compound; space group; theory; result
Ag(BF4)Cl; #129; HSE06; calculated least direct gap 1.53 eV
FeAl2; Pnma; r2SCAN; "elastic constant (C11) 226 GPa; elastic constant (C12) 106 GPa; elastic constant (C13) 19.5 GPa; elastic constant (C22) 231 GPa; elastic constant (C23) 31.0 GPa; elastic constant (C33) 260 GPa"